According to LDA, RuSi in Fm-3m (at 4.5 GPa) (remark: doubtful: it includes the strain energy of another functional's geometry) has an enthalpy relative to the P213 structure of 719.7 meV/atom.